- 4H-SiC in P63mc, Ge on Si's site next to a vacancy of C, on the hexagonal site of Si and the quasi-cubic site of C, net spin 0 μB at charge 0 and 1 μB at charge -1, in a metastable form at charge -1: r²SCAN + one-dimensional multiphonon theory with HSE06 coupling (remark: such values missed their lab check badly, and real capture can be far faster) electron capture cross section by direct multiphonon emission at 300 K for the defect in charge state 0 2.9e-16 cm²
- low quartz (silica), P–P defect pair ($\mathrm{P_{Si}}$–$\mathrm{P_{Si}}$), net spin 1 μB at charge +1 and 0 μB at charge 0: HSE06 + one-dimensional multiphonon theory (remark: one charge is never the lowest (negative U); one vibration describes it poorly; from an extrapolated curve; other routes probably dominate; such values missed their lab check badly, and real capture can be far faster) electron capture cross section by direct multiphonon emission at 300 K for the defect in charge state +1 6.6e-17 cm², electron capture cross section by direct multiphonon emission at 150 K for the defect in charge state +1 3e-17 cm², electron capture cross section by direct multiphonon emission at 450 K for the defect in charge state +1 1.7e-16 cm², C$_{n}$ (300 K, direct multiphonon capture, defect charge q = +1 before capture) 1.1e-09 cm³/s, E$_{σ}$ for electron capture near 300 K, initial charge state q = +1 0.05 eV
- bixbyite indium oxide, Sn–vacancy defect pair ($\mathrm{Sn_{In}}$–$\mathrm{V_{In}}$), on the In site with 6 O neighbours at a mean 2.18 Å and the In site with 6 O neighbours at a mean 2.19 Å, net spin 1 μB at charge -1 and 0 μB at charge -2, in a metastable form at charge -2: DD-r²SCAN + one-dimensional multiphonon theory with HSE06 coupling (remark: one charge is never the lowest (negative U); the host also self-traps holes; from an extrapolated curve; other routes probably dominate; such values missed their lab check badly, and real capture can be far faster) hole-capture cross section of the -2 charge state at 300 K, direct multiphonon process 4.9e-17 cm²
- hexagonal lanthanum oxide, O-site C ($\mathrm{C_{O}}$), net spin 0 μB at charge +6 and 1 μB at charge +5, in a metastable form at charge +5: HSE06 + one-dimensional multiphonon theory (remark: it has rearranged away from the named sites; one charge is never the lowest (negative U); an unsure charge correction; one vibration describes it poorly; from an extrapolated curve; other routes probably dominate; such values missed their lab check badly, and real capture can be far faster) electron capture cross section by direct multiphonon emission at 300 K for the defect in charge state +6 2.5e-15 cm², electron capture cross section by direct multiphonon emission at 150 K for the defect in charge state +6 2e-15 cm², electron capture cross section by direct multiphonon emission at 450 K for the defect in charge state +6 3.6e-15 cm², C$_{n}$ (300 K, direct multiphonon capture, defect charge q = +6 before capture) 2.9e-08 cm³/s, E$_{σ}$ for electron capture near 300 K, initial charge state q = +6 0.02 eV